First-principles data

We ran rVV10 on Sr8Ir4Fe3Co (R3m) (on the lattice of Sr8Ir4CoPt3) and found that its electronic density of states near the Fermi level (within about 0.4 eV) is 0.885 states/eV per atom, its spin polarisation in the vicinity of the Fermi level is -33.79 % and its highest spin moment of any atom is 2.233 Bohr magnetons.
When Ta3NbFe4Co4Ga4 (P-43m) (+3% (111) biaxial strain, out-of-plane dimension fixed) is calculated with DFT-PBEsol, the electronic density of states near the Fermi level (within about 0.4 eV) is 0.645 states/eV per atom, the spin polarisation in the vicinity of the Fermi level is 47.71 %, the highest spin moment of any atom is 0.617 Bohr magnetons and the average in-plane normal stress (+ tensile, − compressive) is 14.01 GPa.
We ran mTASK on SrMg2Ir4Si4 (I-42m) (-3% uniaxial strain along [100], other dimensions held) and found that its electronic density of states near the Fermi level (within about 0.4 eV) is 0.336 states/eV per atom.
We ran DFT-HSE06 on HfMo3Se2Te6 (P3m1) (uniaxial [0001] strain of -1.2%) and found that its electronic density of states near the Fermi level (within about 0.4 eV) is 0.123 states/eV per atom.
We ran DFT-PBEsol on Rb2LiNiF6 (Fm-3m) (FM ordering) (remark: doubtful) and found that its electronic density of states near the Fermi level (within about 0.4 eV) is 0.284 states/eV per atom and its spin polarisation in the vicinity of the Fermi level is 85.08 %.
When Ta11Cr (Cmmm) (+1.6% (100) biaxial strain) is calculated with DFT-PBEsol, the electronic density of states near the Fermi level (within about 0.4 eV) is 1.257 states/eV per atom, the elastic strain energy is 7.479 meV/atom and the average in-plane normal stress (+ tensile, − compressive) is 4.149 GPa.
When HfPt6Ge6 (P6/mmm) (on the lattice of HfCo6Ge6) is calculated with DFT-r2SCAN (remark: doubtful), the electronic density of states near the Fermi level (within about 0.4 eV) is 0.373 states/eV per atom.
We ran DFT-r2SCAN on Ni2Pd8Ga (C2/m) and found that its electronic density of states near the Fermi level (within about 0.4 eV) is 0.794 states/eV per atom, its spin polarisation in the vicinity of the Fermi level is -39.57 % and its highest spin moment of any atom is 1.152 Bohr magnetons.